Calculated properties

- (010) Zr3C2O surface (C2/m), t_film = 14.7 Å: DFT-HSE06 calculated band-gap energy 0.00 eV
- α-Al2O3, Mn substitutional on Al (Mn_Al), substitution level 1/16: DFT-r2SCAN unit cell dimension a 4.769 Å, lattice constant c 13.03 Å, mean dopant-site bond length (CN = 6) 1.992 Å, per-atom volume change ΔV/V_0 1.227 %
- BaSn2Te3 (Pmc21): DD-PBE0 calculated largest gap near E_F 0.778 eV, calculated HOMO-LUMO energy gap ΔE_HL 0.778 eV
- BaCu2Sb2 (P4/nmm): HISS calculated band-gap energy 0.00 eV
- Sc6Ge2PTe3 (C2/m): r²SCAN+D3(BJ)-ATM+SOC volume per atom 22.5 Å^3/atom
- Nb3Mo3CN5 (P3m1): DFT-PBEsol electronic density of states near the Fermi level (within about 0.4 eV) 0.440 states/eV per atom
- MoWO6 (P1): CAM-B3LYP (remark: doubtful: it includes the strain energy of another functional's geometry) mixing energy relative to MoO3 and WO3 in the Cc structure 9.043 meV/atom
- (11-20) V2AlN surface (P63/mmc), t_film = 5.7 Å: DFT-HSE06 calculated band-gap energy 0.00 eV
- La3Pt2Cu4, (001) film, thickness ≈ 8 Å, indexed as {10-11} in the underlying hexagonal cell, Au substituted for the outermost Cu: DFT-PBEsol electronic density of states near the Fermi level (within about 0.2 eV) 0.546 states/eV per atom
- PdPt4Ag3 (Amm2): PET-OMAD-S (machine-learned potential) enthalpy of formation -0.01 eV per atom
- Ag2ZnSiTe4 (I-42m), neutral missing Ag atom (V_Ag), 32-atom cell, μ_i = μ_i(pure element): PET-OMat-S (machine-learned potential) energy of formation 0.21 eV
- Ti2Mo2S7Te (P3m1), Bi substituting for Ti (3-fold site), 1 in 8: DFT (LDA) (remark: doubtful: it includes the strain energy of another functional's geometry) ΔE_sub 4.31 eV
- (100) BaSrZnP2 surface (Cmc21), t_film = 4.2 Å: sX-LDA calculated minimum vertical band gap 1.190 eV
- InGa4AsSb4 (Cm), neutral As-on-Ga antisite (site 4 of 4), 30-atom cell, from the pure elements: DFT (LDA) (remark: doubtful: it includes the strain energy of another functional's geometry) energy of formation 1.22 eV
- TaWS3Se (Pm), sheet, 3 layers: r²SCAN+D3(BJ) electronic density of states near the Fermi level (within about 0.2 eV) 0.351 states/eV per atom
- Sr2Ni3RuGe4 (C222): MACE-MPA-0 (machine-learned potential) G_VRH 36.42 GPa, Hill-averaged Young's modulus 91.76 GPa, highest Γ-point phonon frequency of the simulation cell 229.6 cm^-1, ν (Hill average) 0.260, polycrystalline longitudinal sound velocity 4.120 km s⁻¹, speed of sound (shear waves, polycrystal) 2.346 km s⁻¹